DFT results

Calculations on SnZn₂Te₄ (space group I4̄2m, #121) with PBE0 yield a V/N of 32.5 Å3/atom. With r2SCAN, we obtain for HfMn₂TeO₈ (space group Cmmm, #65) (spins antiparallel between neighbouring (001) planes) a V/N of 11.4 Å3/atom. Calculations on Mn2Sn (space group P-62m) (spins alternating (0001) planes) with PBEsol yield a lattice parameter a of 7.460 Å, a lattice constant c of 2.942 Å, a ρ of 8.032 g/cm³ and a mean distance to the closest neighbouring atom of 2.662 Å. With LDA+U, we obtain for RbLi2CrO4 (space group I-42m) (spins ferromagnetic) a net spin moment of 0.12 μB per atom. Calculations on C₆H₄ClNO (space group P2₁, #4) (+2% (100) biaxial strain) with r²SCAN+D4 yield a V/N of 12.0 Å3/atom. Calculations on Tl₂GeSe₃ (space group P1̄, #2) (+1.5% (001) biaxial strain) with PBEsol yield a V/N of 28.7 Å3/atom. Calculations on LuYH₂O₂S₂ (space group Pm, #6) (-1.2% (001) biaxial strain) with HSE06+BSE yield a spectral reflectance at 589 nm of 15.95 % and a refractive index at 589 nm of 2.330. Calculations on ordered CdS₀.₂₅Se₀.₅Te₀.₂₅ (space group P4/mmm, #123) with PET-MAD-S 1.6 (machine-learned potential) yield an E_f of -0.59 eV/atom. Calculations on CoAu3Al4 (space group P-3m1) with PET-OMat-S (machine-learned potential) yield a G_VRH of 24.06 GPa, a Young's modulus E in the Hill approximation of 67.11 GPa, a stiffness matrix element C11 of 118.4 GPa, a stiffness matrix element C12 of 103.7 GPa, a stiffness matrix element C13 of 75.47 GPa and a stiffness matrix element C33 of 228.2 GPa. With PBEsol, we obtain for ordered Ba₂Sn₀.₇₅Ge₀.₂₅P₂ (space group P1, #1) (-0.8% (001) biaxial strain) a calculated direct gap Eg,dir of 0.479 eV. Calculations on InZn₂MnN (space group P4/mmm, #123) with r2SCAN yield a net spin moment of 0.72 μB per atom. Calculations on Ni₂Co₄Fe (space group R3m, #160) (-1% (0001) biaxial strain) with SevenNet-0 (machine-learned potential) yield a V/N of 10.3 Å3/atom.